Relaxed structures from a DFT study of interstitial H near the interface of SiO2 on GaN(1-100)

They can include metastable forms and reference structures, such as a clean host or a free molecule. Learned potentials proposed many of the starting structures, and made any amorphous part.

A periodic cell (Ga80H5N80O70Si35, net moment 1 μB), relaxed in r2SCAN:
270
Lattice="12.7344 0 0 0 10.3688 0 -0.7418 0.9081 25.2844" pbc="T T T"
N 10.899 4.706 0.388
Ga 10.909 2.732 0.581
N 4.579 4.846 0.622
Ga 10.936 7.937 0.645
Ga 1.397 8.045 0.608
N 10.854 9.891 0.63
N 1.468 10.035 0.592
Ga 1.408 2.797 0.681
N 7.718 4.616 0.687
N 1.402 4.75 0.66
Ga 7.741 8.02 0.689
Ga 4.597 2.887 0.8
Ga 4.554 8.066 0.806
N 4.626 10.02 0.821
Ga 7.737 2.703 0.941
N 7.701 9.989 0.894
Ga 12.523 0.239 1.491
Ga 9.345 5.365 1.539
Ga 12.486 5.424 1.463
N 12.513 2.189 1.562
Ga 2.971 5.481 1.594
N 9.346 7.313 1.616
N 12.551 7.377 1.578
Ga 9.351 0.213 1.718
Ga 2.989 0.285 1.692
N 2.985 2.235 1.677
N 9.411 2.158 1.716
Ga 6.174 5.429 1.654
N 2.924 7.424 1.669
N 6.164 7.373 1.68
Ga 6.152 0.27 1.836
N 6.116 2.21 1.828
N 12.505 4.784 3.338
Ga 12.511 2.822 3.409
N 2.973 4.809 3.429
N 9.35 4.773 3.408
Ga 12.532 8.005 3.42
N 12.528 9.97 3.366
Ga 9.375 2.821 3.516
Ga 2.968 2.854 3.501
N 6.154 4.801 3.49
Ga 2.942 8.024 3.502
Ga 6.16 7.999 3.522
Ga 9.352 7.97 3.46
N 9.352 9.927 3.518
N 2.967 9.981 3.496
Ga 6.151 2.852 3.607
N 6.15 9.948 3.607
Ga 1.351 5.426 4.335
Ga 10.947 5.417 4.34
Ga 1.352 0.247 4.368
Ga 10.964 0.221 4.377
N 1.357 2.203 4.373
N 7.778 2.185 4.444
N 10.964 2.177 4.406
Ga 4.547 5.441 4.4
Ga 7.771 5.42 4.386
N 1.355 7.378 4.409
N 4.542 7.387 4.422
N 7.766 7.364 4.416
N 10.957 7.366 4.382
Ga 4.54 0.246 4.459
Ga 7.772 0.226 4.452
N 4.538 2.2 4.455
Ga 1.361 2.832 6.214
Ga 10.94 2.826 6.233
N 1.362 4.787 6.188
N 4.557 4.792 6.238
N 7.761 4.782 6.229
N 10.936 4.781 6.194
Ga 1.367 8.014 6.247
Ga 10.953 8.005 6.228
N 1.366 9.97 6.212
N 10.948 9.959 6.221
Ga 4.551 2.839 6.273
Ga 7.766 2.828 6.268
Ga 4.544 8.015 6.266
Ga 7.758 8.007 6.255
N 4.544 9.965 6.278
N 7.757 9.958 6.277
N 2.947 2.19 7.147
Ga 2.947 5.429 7.135
Ga 6.163 5.424 7.147
Ga 9.356 5.417 7.147
Ga 12.516 5.422 7.141
N 6.162 2.192 7.167
N 9.356 2.188 7.184
N 12.518 2.187 7.157
N -0.204 7.374 7.202
N 2.95 7.381 7.203
N 6.149 7.375 7.169
N 9.364 7.369 7.159
Ga -0.208 10.601 7.154
Ga 2.944 10.605 7.163
Ga 6.149 10.604 7.164
Ga 9.361 10.602 7.155
Ga -0.225 2.831 8.979
Ga 2.956 2.832 8.966
Ga 6.162 2.838 8.992
Ga 9.34 2.83 9.018
N -0.224 4.787 8.992
N 2.949 4.79 8.974
N 6.166 4.791 8.995
N 9.35 4.781 8.998
Ga -0.185 8.012 9.05
Ga 6.137 8.014 9.003
Ga 9.366 8.014 8.984
N -0.209 9.96 8.994
N 2.949 9.965 9.002
N 6.143 9.963 8.996
N 9.348 9.968 8.997
Ga 2.95 8.02 9.055
N 1.365 2.17 9.869
N 4.562 2.182 9.873
N 10.93 2.196 9.947
Ga 1.365 5.449 9.906
Ga 4.551 5.439 9.871
Ga 7.764 5.403 9.926
Ga 10.928 5.407 9.942
N 7.763 7.357 9.873
Ga 1.371 10.576 9.941
Ga 4.544 10.593 9.91
Ga 7.735 10.623 9.879
Ga 10.943 10.608 9.902
N 7.738 2.208 9.962
N 4.546 7.389 9.988
N 10.947 7.362 9.964
N 1.39 7.394 10.088
Ga 1.375 2.865 11.639
Ga 7.755 8.038 11.643
Ga 4.547 2.848 11.664
N 1.353 4.829 11.727
N 4.553 4.806 11.683
N 4.524 9.964 11.744
N 7.718 9.981 11.699
N 10.943 9.955 11.732
Ga 7.705 2.836 11.812
Ga 10.938 2.844 11.774
N 7.78 4.781 11.803
N 10.902 4.794 11.809
Ga 4.557 8.027 11.843
Ga 10.951 8.013 11.766
N 1.369 9.93 11.785
Ga 1.422 8.005 12.005
N 2.948 2.231 12.538
N -0.169 2.146 12.632
Ga 6.135 5.386 12.643
N 6.241 7.343 12.633
Ga 9.325 10.595 12.587
N 6.087 2.154 12.743
N 9.333 2.154 12.657
Ga -0.217 5.348 12.75
Ga 2.977 5.418 12.658
N 9.323 7.419 12.686
Ga -0.216 10.549 12.698
Ga 2.953 10.62 12.731
Ga 6.12 10.56 12.675
Ga 9.336 5.419 12.792
N -0.273 7.308 12.959
N 3.095 7.374 13.143
H 9.363 2.424 13.642
Si 2.895 2.873 14.176
O 5.987 4.447 14.196
O 2.878 4.461 14.171
Si 9.136 8.191 14.234
O 6.108 9.556 14.215
O 9.257 9.767 14.208
H 2.867 10.298 14.211
Si 0.034 2.766 14.256
Si 5.756 2.873 14.335
O -0.207 4.348 14.279
Si 6.336 7.976 14.27
O -0.327 9.613 14.312
Si 12.202 8.06 14.525
O 9.485 5.062 14.602
O 1.505 2.31 14.801
O 4.28 2.376 14.843
Si 3.616 7.487 14.905
O 7.799 7.616 14.931
O 5.197 7.09 14.991
O 11.641 1.935 15.072
O 10.529 7.717 15.082
O 6.71 2.244 15.445
O 3.671 8.93 15.701
H 10.412 7.074 15.841
O 0.078 7.352 15.824
O 2.822 6.469 15.879
Si 9.4 4.716 16.164
Si 11.386 2.299 16.618
O 7.948 4.216 16.624
O 10.414 3.567 16.651
Si 7.288 2.762 16.851
O 8.272 1.534 17.135
O 9.796 6.017 17.099
O 0.061 2.716 17.269
Si 3.925 9.182 17.297
O 10.787 1.044 17.437
Si 0.139 7.635 17.444
Si 2.806 6.433 17.511
O 0.473 9.209 17.541
O 2.853 10.338 17.692
O 1.262 6.613 17.986
O 3.65 7.731 17.986
O 5.33 9.629 17.994
O 6.299 2.982 18.085
Si 9.358 1.097 18.205
O 3.439 5.111 18.181
O 11.509 7.396 18.263
Si 1.486 10.029 18.497
Si 10.153 6.585 18.618
Si 0.445 2.526 18.825
O 9.007 10.032 18.774
O 0.843 0.992 19.094
O 1.639 3.508 19.134
O 8.927 7.518 19.077
O 9.397 2.246 19.344
O 4.141 2.788 19.369
Si 3.117 4.027 19.357
Si 5.73 2.563 19.53
Si 5.644 9.849 19.6
O 11.939 2.951 19.744
O 1.835 9.011 19.674
O 6.059 1.022 19.838
Si 8.556 8.904 19.823
O 10.417 5.588 19.877
O 6.948 8.976 20.053
Si 10.596 2.396 20.43
O 4.317 9.557 20.505
O 6.364 3.43 20.745
O 3.167 4.657 20.83
Si 2.921 8.769 20.832
O 10.904 0.904 20.93
O 3.301 7.22 20.873
O 8.162 5.332 21.119
O 5.489 5.853 21.217
O 9.455 9.077 21.172
Si 9.761 5.089 21.304
O 10.1 3.512 21.478
Si 6.688 4.802 21.537
Si 3.89 5.897 21.53
O 12.076 8.984 21.764
Si 10.73 9.905 21.781
O 2.076 9.144 22.143
O 10.351 5.799 22.664
Si 0.595 9.29 22.792
O 3.478 5.82 23.101
O 0.323 10.877 23.105
O 6.709 4.681 23.154
O 10.524 10.43 23.284
O 2.635 0.898 23.834
O 8.212 11.05 23.809
O 8.274 6.604 23.914
O 5.431 11.085 23.877
Si 9.88 6.476 24.083
O 5.634 6.82 24.109
Si 6.904 5.857 24.245
O 0.556 8.428 24.151
Si 9.746 1.038 24.276
Si 1.101 1.293 24.258
O 10.096 2.603 24.345
O 10.437 7.94 24.347
O 0.789 2.857 24.356
Si 4.044 6.638 24.368
Si 6.864 1.178 24.54
Si 4.035 1.311 24.498
O 4.079 2.908 24.536
O 3.49 8.121 24.512
H 7.046 8.729 24.465
O 6.96 2.752 24.656
H 0.693 5.998 24.979

A periodic cell (Ga80H5N80O70Si35, charge -1), relaxed in r2SCAN:
270
Lattice="12.7344 0 0 0 10.3688 0 -0.7418 0.9081 25.2844" pbc="T T T"
N 10.9 4.693 0.405
Ga 10.916 2.719 0.585
N 4.578 4.836 0.614
Ga 10.939 7.922 0.638
Ga 1.401 8.03 0.617
N 10.867 9.876 0.627
N 1.482 10.02 0.589
Ga 1.414 2.784 0.669
N 7.717 4.597 0.69
N 1.403 4.737 0.653
Ga 7.753 8.006 0.672
Ga 4.606 2.879 0.791
Ga 4.561 8.06 0.805
N 4.637 10.012 0.811
Ga 7.747 2.686 0.935
N 7.714 9.976 0.883
Ga 12.533 0.225 1.484
Ga 9.344 5.351 1.538
Ga 12.489 5.41 1.463
N 12.524 2.175 1.557
Ga 6.178 5.419 1.643
Ga 2.973 5.47 1.586
N 9.35 7.298 1.61
N 12.551 7.362 1.576
Ga 9.363 0.198 1.709
Ga 3.001 0.275 1.683
N 9.419 2.143 1.713
N 2.993 2.225 1.664
N 2.932 7.411 1.665
N 6.175 7.362 1.662
Ga 6.165 0.258 1.822
N 6.125 2.196 1.815
N 12.511 4.769 3.331
Ga 12.519 2.808 3.403
N 2.977 4.796 3.417
N 9.354 4.758 3.402
Ga 12.534 7.991 3.414
N 12.536 9.956 3.354
Ga 2.974 2.841 3.49
Ga 9.382 2.807 3.511
N 6.159 4.787 3.474
Ga 2.949 8.012 3.494
Ga 6.17 7.987 3.503
Ga 9.357 7.955 3.451
N 9.36 9.913 3.505
N 2.975 9.969 3.481
Ga 6.159 2.839 3.593
N 6.159 9.935 3.588
Ga 1.357 5.413 4.328
Ga 10.952 5.402 4.336
Ga 1.359 0.233 4.357
Ga 4.55 0.234 4.441
Ga 7.779 0.212 4.437
Ga 10.971 0.206 4.367
N 1.365 2.188 4.358
N 4.546 2.187 4.434
N 7.783 2.171 4.427
N 10.971 2.162 4.392
Ga 4.554 5.428 4.386
Ga 7.775 5.406 4.378
N 7.768 7.349 4.394
N 1.361 7.363 4.388
N 4.553 7.372 4.392
N 10.961 7.351 4.365
Ga 1.366 2.816 6.205
Ga 10.948 2.809 6.226
N 1.367 4.769 6.169
N 4.566 4.774 6.212
N 7.765 4.763 6.208
N 10.941 4.763 6.178
Ga 1.372 7.996 6.232
Ga 4.557 7.999 6.238
Ga 7.76 7.99 6.237
Ga 10.957 7.985 6.218
N 4.552 9.949 6.246
N 7.761 9.941 6.25
N 10.954 9.94 6.199
N 1.372 9.952 6.188
Ga 4.558 2.823 6.258
Ga 7.773 2.812 6.258
N -0.209 2.167 7.134
N 2.956 2.174 7.12
N 6.167 2.173 7.141
Ga 2.957 5.411 7.117
Ga 6.169 5.406 7.136
Ga 9.361 5.399 7.139
Ga 12.521 5.404 7.138
N 9.36 7.348 7.117
N 2.968 7.361 7.146
N 6.152 7.356 7.138
Ga -0.203 10.579 7.144
Ga 2.953 10.59 7.14
Ga 6.154 10.585 7.144
Ga 9.366 10.582 7.139
N 9.361 2.169 7.158
N -0.198 7.353 7.165
N 2.963 4.763 8.936
Ga -0.221 2.81 8.971
Ga 2.961 2.812 8.952
Ga 6.168 2.815 8.978
Ga 9.35 2.807 9.008
N -0.219 4.763 8.97
N 6.172 4.766 8.967
N 9.353 4.753 8.969
Ga -0.184 7.973 9.041
Ga 2.966 7.998 9.006
Ga 6.141 7.988 8.986
Ga 9.367 7.986 8.96
N -0.206 9.929 8.961
N 2.963 9.946 8.955
N 6.143 9.939 8.957
N 9.345 9.944 8.957
N 1.374 2.14 9.833
N 4.569 2.158 9.845
N 7.757 7.327 9.826
N 7.743 2.18 9.929
N 10.937 2.16 9.914
Ga 1.378 5.434 9.893
Ga 4.556 5.412 9.856
Ga 7.773 5.375 9.916
Ga 10.93 5.397 9.941
N 10.924 7.341 9.887
N 4.551 7.363 9.946
Ga 1.379 10.545 9.91
Ga 4.548 10.566 9.887
Ga 7.737 10.593 9.852
Ga 10.944 10.567 9.886
N 1.434 7.372 9.974
Ga 1.382 2.826 11.62
Ga 4.553 2.819 11.648
Ga 7.768 7.993 11.617
N 7.709 9.941 11.644
N 1.395 4.763 11.677
N 4.563 4.774 11.657
N 1.388 9.91 11.724
N 4.524 9.93 11.701
N 10.932 9.914 11.685
Ga 7.72 2.802 11.797
Ga 10.944 2.807 11.761
N 7.786 4.742 11.774
N 10.892 4.734 11.771
Ga 11.008 7.946 11.774
Ga 4.55 7.992 11.821
Ga 1.367 7.976 11.963
N 2.961 2.193 12.511
N -0.166 2.101 12.599
N 9.335 2.098 12.623
Ga 6.146 5.348 12.624
Ga 2.972 5.392 12.639
N -0.206 7.234 12.581
N 6.229 7.302 12.578
N 9.307 7.376 12.607
Ga 6.127 10.511 12.639
Ga 9.324 10.531 12.557
N 6.096 2.108 12.707
Ga -0.202 5.39 12.69
Ga -0.218 10.489 12.652
Ga 2.946 10.579 12.695
Ga 9.36 5.408 12.784
N 3.098 7.35 13.087
H 9.362 2.37 13.608
Si 2.913 2.843 14.149
Si 0.045 2.751 14.213
O -0.166 4.33 14.19
O 2.936 4.432 14.153
O 6.01 4.386 14.164
Si 6.332 7.924 14.225
Si 9.181 8.111 14.21
O 6.071 9.502 14.164
O -0.276 9.654 14.246
O 9.143 9.717 14.153
H 2.872 10.247 14.171
Si 5.775 2.814 14.31
O 9.433 5.027 14.58
O 1.518 2.293 14.766
O 4.294 2.324 14.813
O 5.164 7.048 14.931
Si 3.591 7.49 14.866
O 7.784 7.548 14.853
O 10.534 7.684 14.935
O 11.665 1.975 15.1
Si 11.72 8.753 15.339
O 6.721 2.164 15.42
O 3.711 8.93 15.673
O 2.749 6.519 15.857
O 0.012 7.703 16.061
Si 9.377 4.777 16.163
H 11.113 9.611 16.347
Si 11.424 2.416 16.629
O 10.445 3.662 16.641
O 7.938 4.163 16.562
Si 7.296 2.724 16.816
O 8.282 1.51 17.168
O 9.622 5.965 17.246
O 0.111 2.827 17.274
Si 3.855 9.214 17.275
O 10.841 1.201 17.516
Si 2.738 6.49 17.49
O 2.708 10.331 17.558
Si 0.056 7.711 17.669
O 6.274 2.958 18.031
O 3.604 7.769 17.972
O 0.287 9.276 18.025
O 3.409 5.166 18.136
O 1.24 6.679 18.076
O 5.2 9.706 18.073
Si 9.393 1.097 18.222
O 11.455 7.31 18.46
Si 1.486 10.152 18.605
Si 10.074 6.522 18.689
O 9.142 9.975 18.718
Si 0.444 2.666 18.844
O 0.97 1.185 19.16
O 1.561 3.72 19.227
O 8.88 7.471 19.223
O 4.067 2.814 19.256
Si 3.097 4.101 19.321
O 9.346 2.165 19.443
Si 5.659 2.607 19.469
Si 5.642 9.905 19.648
O 11.879 3.009 19.717
Si 8.601 8.931 19.817
O 2.032 9.262 19.797
O 5.993 1.093 19.872
O 10.364 5.501 19.937
O 6.999 9.092 20.02
Si 10.602 2.375 20.45
O 6.247 3.517 20.683
O 4.459 9.541 20.714
O 3.294 4.671 20.81
O 11.032 0.906 20.941
O 3.294 7.24 20.85
Si 3.021 8.813 20.941
O 8.159 5.265 21.216
O 5.539 5.972 21.248
O 9.476 9.146 21.182
Si 9.756 5.016 21.359
Si 6.648 4.82 21.544
Si 3.933 5.946 21.513
O 10.102 3.441 21.551
O -0.627 8.951 21.779
Si 10.784 9.912 21.775
O 2.123 9.065 22.253
O 10.37 5.739 22.709
Si 0.616 9.239 22.818
O 3.5 5.842 23.083
O 0.353 10.832 23.116
O 6.603 4.664 23.167
O 10.566 10.431 23.285
O 2.656 0.901 23.826
O 8.237 11.032 23.802
O 8.268 6.543 23.909
O 5.452 11.08 23.872
Si 9.875 6.446 24.093
O 5.643 6.842 24.149
Si 6.883 5.833 24.246
O 0.527 8.381 24.18
Si 9.77 1.026 24.268
Si 1.118 1.274 24.253
O 0.794 2.836 24.349
O 10.408 7.92 24.346
O 10.112 2.591 24.355
Si 4.049 6.64 24.365
H 7.09 8.724 24.448
Si 6.89 1.167 24.528
Si 4.056 1.307 24.489
O 4.104 2.902 24.53
O 3.486 8.119 24.517
O 7.003 2.739 24.647
H 0.69 5.994 24.975

A periodic cell (Ga80H5N80O70Si35, charge -1), relaxed in r2SCAN:
270
Lattice="12.7344 0 0 0 10.3688 0 -0.7418 0.9081 25.2844" pbc="T T T"
N 10.888 4.707 0.417
Ga 10.898 2.736 0.579
N 4.566 4.839 0.627
Ga 1.378 8.054 0.59
N 10.84 9.899 0.65
N 1.451 10.046 0.605
Ga 1.397 2.806 0.693
N 7.703 4.622 0.699
N 1.388 4.757 0.668
Ga 10.925 7.949 0.654
Ga 7.73 8.023 0.687
Ga 4.584 2.886 0.801
Ga 4.537 8.054 0.78
N 4.608 10.012 0.823
Ga 7.721 2.711 0.942
N 7.685 9.99 0.904
Ga 12.508 0.246 1.494
Ga 9.333 5.37 1.534
Ga 12.47 5.434 1.463
N 12.501 2.196 1.574
Ga 6.162 5.432 1.645
Ga 2.962 5.488 1.587
N 9.332 7.32 1.626
N 12.544 7.386 1.591
Ga 9.336 0.22 1.717
Ga 2.976 0.286 1.69
N 2.975 2.238 1.689
N 9.396 2.164 1.719
N 2.909 7.429 1.664
N 6.147 7.375 1.676
Ga 6.136 0.27 1.832
N 6.102 2.21 1.835
N 12.504 4.795 3.347
Ga 12.506 2.832 3.412
N 2.97 4.819 3.431
N 9.346 4.783 3.414
Ga 12.531 8.016 3.421
N 12.525 9.98 3.375
Ga 9.369 2.831 3.513
Ga 2.965 2.862 3.504
N 6.151 4.809 3.491
Ga 2.939 8.032 3.493
Ga 6.154 8.006 3.514
Ga 9.347 7.979 3.46
N 9.348 9.937 3.523
N 2.964 9.989 3.5
Ga 6.146 2.86 3.606
N 6.145 9.955 3.608
Ga 1.35 5.437 4.335
Ga 10.944 5.428 4.341
Ga 7.768 0.236 4.45
Ga 10.96 0.231 4.377
Ga 1.35 0.258 4.369
N 1.353 2.214 4.379
N 7.773 2.195 4.446
N 10.958 2.188 4.409
Ga 7.768 5.43 4.385
Ga 4.547 5.45 4.397
N 1.356 7.388 4.41
N 4.538 7.395 4.42
N 7.759 7.375 4.416
N 10.955 7.377 4.385
Ga 4.539 0.255 4.457
N 4.535 2.21 4.461
Ga 1.364 2.844 6.218
Ga 10.942 2.838 6.235
N 1.367 4.799 6.188
N 4.566 4.804 6.236
N 7.767 4.794 6.228
N 10.939 4.794 6.195
Ga 1.376 8.026 6.246
Ga 10.96 8.017 6.228
N 1.373 9.982 6.21
N 10.955 9.971 6.22
Ga 4.556 2.85 6.276
Ga 7.77 2.84 6.27
Ga 4.553 8.025 6.263
Ga 7.763 8.018 6.254
N 4.552 9.976 6.274
N 7.764 9.97 6.274
N 2.952 2.203 7.146
Ga 2.956 5.44 7.133
Ga 12.52 5.434 7.143
N 6.167 2.204 7.166
N 9.36 2.201 7.183
N 12.521 2.199 7.153
Ga 6.172 5.435 7.152
Ga 9.361 5.429 7.154
N -0.194 7.386 7.195
N 2.96 7.392 7.194
N 6.155 7.386 7.166
N 9.371 7.381 7.151
Ga -0.202 10.613 7.155
Ga 2.953 10.617 7.161
Ga 6.158 10.615 7.164
Ga 9.369 10.613 7.157
Ga -0.22 2.843 8.982
Ga 2.965 2.842 8.972
Ga 6.175 2.848 8.998
Ga 9.35 2.842 9.026
N -0.217 4.799 8.983
N 2.965 4.799 8.962
N 6.185 4.801 8.991
N 9.362 4.792 8.996
Ga 6.161 8.022 9.009
Ga 9.386 8.024 8.984
N -0.193 9.971 8.985
N 2.969 9.976 8.986
N 6.161 9.973 8.985
N 9.367 9.98 8.987
Ga -0.168 8.023 9.051
Ga 2.972 8.03 9.052
N 1.371 2.182 9.859
N 4.572 2.19 9.865
N 10.94 2.208 9.943
Ga 4.569 5.444 9.872
Ga 7.782 5.413 9.948
Ga 1.378 5.458 9.897
N 7.785 7.367 9.86
N 10.967 7.374 9.941
Ga 1.391 10.586 9.934
Ga 4.564 10.598 9.909
Ga 7.755 10.632 9.882
Ga 10.96 10.617 9.912
N 7.749 2.22 9.959
Ga 10.937 5.42 9.958
N 4.567 7.394 9.973
N 1.418 7.403 10.061
Ga 1.372 2.869 11.645
Ga 4.556 2.847 11.67
N 1.37 4.83 11.697
N 4.577 4.803 11.67
Ga 7.818 8.041 11.651
N 4.555 9.959 11.724
N 7.751 9.988 11.678
N 10.972 9.963 11.722
Ga 7.721 2.845 11.83
Ga 10.947 2.857 11.788
N 7.804 4.786 11.808
N 10.915 4.803 11.807
Ga 4.607 8.024 11.844
Ga 10.989 8.013 11.768
N 1.407 9.935 11.75
Ga 1.442 8.014 12
N 2.947 2.211 12.51
N -0.168 2.152 12.629
Ga 2.994 5.405 12.639
N 6.291 7.347 12.599
Ga 9.353 10.591 12.607
N 6.093 2.147 12.727
N 9.345 2.156 12.652
Ga -0.194 5.381 12.742
Ga 6.161 5.39 12.659
N 9.367 7.432 12.656
Ga -0.179 10.552 12.7
Ga 2.979 10.605 12.719
Ga 6.155 10.556 12.665
Ga 9.361 5.448 12.855
N -0.206 7.334 12.866
N 3.142 7.352 13.089
H 9.383 2.432 13.637
O 2.844 4.423 14.119
Si 2.868 2.841 14.158
O -0.161 4.369 14.244
O 5.95 4.418 14.177
O 6.138 9.556 14.187
O 9.243 9.781 14.203
H 2.918 10.262 14.194
Si 0.009 2.781 14.27
Si 5.739 2.844 14.338
Si 6.436 7.986 14.25
Si 9.299 8.184 14.277
O -0.159 9.617 14.266
Si 12.248 8.064 14.502
O 9.455 5.072 14.624
O 1.481 2.281 14.783
O 4.252 2.347 14.814
O 5.288 7.082 14.923
Si 3.699 7.436 14.87
O 7.89 7.625 14.881
O 10.702 7.754 14.94
O 11.562 2.03 15.071
O 6.646 2.173 15.45
O 0.373 7.316 15.627
O 3.692 8.857 15.67
O 3.02 6.321 15.803
Si 9.323 4.854 16.243
O 7.892 4.143 16.507
Si 11.285 2.385 16.638
O 10.394 3.703 16.701
Si 7.223 2.745 16.852
O 8.129 1.487 17.223
O 9.351 6.107 17.234
O 0.007 2.657 17.277
Si 0.146 7.23 17.274
Si 3.848 9.077 17.294
O 10.659 1.085 17.374
Si 2.957 6.278 17.431
O 2.591 10.048 17.601
O 0.197 8.819 17.686
O 11.649 6.408 17.781
O 1.433 6.441 17.859
O 3.788 7.579 17.941
O 5.171 9.708 17.999
O 6.199 3.035 18.064
O 3.514 4.918 18.102
Si 9.278 1.059 18.233
Si 1.261 9.725 18.478
Si 10.139 6.797 18.576
H 10.678 8.181 18.738
Si 0.431 2.341 18.803
O 8.915 10.01 18.837
O 0.655 0.751 19
O 1.753 3.174 19.1
O 8.614 7.387 19.214
O 9.394 2.247 19.334
Si 3.092 3.982 19.368
Si 5.802 2.609 19.567
Si 5.555 9.915 19.594
O 4.23 2.9 19.688
O 1.795 8.809 19.684
O 6.079 1.054 19.798
O 11.996 2.845 19.781
Si 8.419 8.827 19.841
O 10.434 5.798 19.936
O 6.799 9.014 20.101
Si 10.581 2.423 20.424
O 4.185 9.74 20.479
O 2.907 4.875 20.704
O 6.6 3.377 20.756
Si 2.889 8.826 20.854
O 10.791 0.944 21.021
O 3.5 7.374 21.093
O 8.173 5.413 21.23
O 5.418 5.654 21.184
O 9.325 9.087 21.216
Si 9.79 5.196 21.266
O 10.12 3.601 21.418
Si 6.737 4.774 21.546
Si 3.847 5.888 21.517
O 11.995 9.015 21.762
Si 10.613 9.898 21.774
O 1.99 9.239 22.123
O 10.369 5.801 22.715
Si 0.51 9.332 22.771
O 3.474 5.731 23.109
O 0.254 10.917 23.131
O 6.695 4.686 23.18
O 10.482 10.373 23.324
O 2.604 0.897 23.848
O 8.192 11.061 23.827
O 5.409 11.076 23.889
O 8.266 6.632 23.972
Si 9.877 6.48 24.091
O 5.615 6.826 24.123
O 0.517 8.462 24.137
Si 6.895 5.868 24.245
Si 9.735 1.029 24.276
Si 1.073 1.307 24.261
Si 4.023 6.605 24.344
O 10.093 2.594 24.357
O 0.788 2.874 24.374
O 10.447 7.93 24.393
Si 6.841 1.179 24.543
Si 4.01 1.306 24.497
O 4.057 2.901 24.545
O 3.445 8.082 24.505
H 7.028 8.74 24.464
O 6.922 2.751 24.669
H 0.677 5.995 24.983
